compound & space group & functional & remark & ΔHf [eV atom⁻¹] \\
\hline
intermetallic Ag₂Al & Cm, No. 8 & WC & doubtful: it includes the strain energy of another functional's geometry & -0.10 \\
MgSc2SeSTe2 & P1 & MACE-MPA-0 (machine-learned potential) & - & -1.20 \\
barium magnesium selenide Ba₂MgSe₃ & Immm, No. 71 & DFT-LDA & doubtful: it includes the strain energy of another functional's geometry & -1.67 \\
ZnHgSn2P3Sb & P1 & DFT-LDA & - & -0.04 \\
intermetallic RbKZn₂Bi₂ & P3̄m1, No. 164 & GGA-PBEsol & - & -0.25 \\
CaH₄O₂BrCl & Cm, No. 8 & HSE & - & -1.54 \\
intermetallic AgNi₂Ga & P4/mmm, No. 123 & MACE-MPA-0 (machine-learned potential) & - & -0.08 \\
AgZnVO4 & I-4 & DFT-LDA & - & -1.78 \\
SrMgIn2Zn2 & P-3m1 & HSE & - & -0.25 \\
Sr2Br3Cl & P-4m2 & r²SCAN & - & -2.60 \\
LiMg₂NTe & P4/mmm, No. 123 & r²SCAN & - & -0.93 \\
SiGe₅ & P4̄m2, No. 115 & HSE & - & 0.01 \\
Au₂CdGeS₃Se & Cm, No. 8 & SevenNet-0 (machine-learned potential) & - & -0.25 \\
MnCr3Al2B4 & Cm & DFT-LDA & doubtful: it includes the strain energy of another functional's geometry & -0.52 \\
intermetallic Y₂ZrIn₂ & Immm, No. 71 & DFT-LDA & doubtful: it includes the strain energy of another functional's geometry & -0.32 \\
Ni5SiP & P4/mmm & BLYP & - & -0.35 \\
titanium niobium silicide TiNbSi₂ & Immm, No. 71 & rev-vdW-DF2 & - & -0.43 \\
K₂TeBr₄ & I4/mmm, No. 139 & PET-MAD-S 1.6 (machine-learned potential) & - & -1.40 \\
zinc cadmium mercury selenide Zn₂CdHgSe₄ & I4̄2m, No. 121 & rev-vdW-DF2 & - & -0.52 \\
magnesium silver lead sulfide MgAg₂PbS₄ & P4̄2m, No. 111 & mBEEF & - & -0.51 \\
intermetallic TaPt₂Cu & Pmmm, No. 47 & MACE-MPA-0 (machine-learned potential) & - & -0.52 \\
Zn₂GeSiAs₄ & I4̄, No. 82 & PBEsol+D3(BJ) & doubtful: it includes the strain energy of another functional's geometry & -0.09 \\
ordered Sr₀.₂₅Ca₀.₇₅S & P4/mmm, No. 123 & GGA-PBEsol & - & -2.18 \\
monoclinic AlNbO4 & C2/m & r2SCAN+D3(BJ)-ATM & doubtful: it includes the strain energy of another functional's geometry & -3.11 \\